DFT results

clean Co(0001), ordered monolayer of the sulfonic acid C12H26O3S (R-SO3H → RSO3* + ½ H2, R = dodecyl) by BEEF-vdW on rev-vdW-DF2 geometries (remark: not checked against measurements; a small difference, which magnifies errors) → energy change per molecule added on taking the packing density from 3.17 to 3.81 per nm² (negative if energy is released) 0.2 eV, energy change per molecule added on taking the packing density from 3.81 to 4.76 per nm² (negative if energy is released) -1.6 eV
baddeleyite (zirconium(IV) oxide), As_{i} defect by DD-RSH-CAM (remark: a lower state may be missing; this method missed its lab check) → highest stable charge q 5 e, lowest charge state that is stable -3 e
the reaction H2* + F* → HF* + H* on Si-terminated MnP-type RhSi(011) (axes b < a < c) by RPBE//rev-vdW-DF2 (remark: not checked against measurements) → ΔE of reaction with adsorbates at infinite separation 1.05 eV
isolated GaN(0001) slab of 4 cation planes built from the P6_3mc wurtzite phase, 2×2 cell, with 1 × (N³⁻ added on the positive face and N³⁻ taken off on the negative face) per 35 Å² cell by r2SCAN+rVV10 (remark: not checked against measurements; unsure, as the film's gap is nearly or fully closed in r2SCAN+rVV10; rough, as the bare film leaves this phase) → surface charge-pair formation energy E_f with respect to the clean film (per pair, negative when favoured) 1.489 eV